At the r²SCAN + spin-orbit coupling level, monoclinic NaSr<sub>2</sub>LaS<sub>4</sub> (space group P2/m) shows a valence split off energy of 0.080 eV, a valence spin splitting of 0.00 meV, a valence spin splitting coefficient α of 0.00 eV Å, a conduction spin splitting of 0.00 meV and a conduction spin splitting coefficient α of 0.00 eV Å. At the r²SCAN + spin-orbit coupling level, cubic CuCo<sub>4</sub>AlSe<sub>8</sub> (space group F-43m) shows a valence split off energy of 0.38 eV, a valence spin splitting of 0.00 meV and a conduction spin splitting of 0.00 meV. According to r²SCAN + spin-orbit coupling, YScSe3 (space group Imm2) has a valence split off energy of 0.43 eV, a valence spin splitting of 0.00 meV, a valence spin splitting coefficient α of 0.19 eV Å and a conduction spin splitting of 0.00 meV. According to r²SCAN + spin-orbit coupling, MgSiF6 (space group Fm-3m) has a valence split off energy of 0.034 eV, a valence spin splitting of 0.00 meV, a valence spin splitting coefficient α of 0.00 eV Å, a conduction spin splitting of 0.00 meV and a conduction spin splitting coefficient α of 0.00 eV Å. At the r²SCAN + spin-orbit coupling level, cubic ordered Mg<sub>0.75</sub>Zn<sub>0.25</sub>S (space group P-43m) shows a valence split off energy of 0.073 eV, a valence spin splitting of 0.00 meV and a conduction spin splitting of 0.00 meV. At the r²SCAN + spin-orbit coupling level, orthorhombic Ge<sub>2</sub>IF<sub>3</sub> (space group C222<sub>1</sub>) shows a valence split off energy of 0.39 eV, a valence spin splitting of 20 meV, a valence spin splitting coefficient α of 0.17 eV Å and a conduction spin splitting of 28 meV. According to r²SCAN + spin-orbit coupling, Ca2MgAsP (space group Cmc21) has a valence split off energy of 0.14 eV, a valence spin splitting of 8 meV, a valence spin splitting coefficient α of 0.23 eV Å and a conduction spin splitting of 0.00 meV. According to r²SCAN + spin-orbit coupling, triclinic C<sub>14</sub>H<sub>16</sub>NiO<sub>2</sub>P<sub>2</sub>Se<sub>4</sub> (space group P-1) has a valence split off energy of 0.17 eV, a valence spin splitting of 0.00 meV, a valence spin splitting coefficient α of 0.00 eV Å, a conduction spin splitting of 0.00 meV and a conduction spin splitting coefficient α of 0.00 eV Å.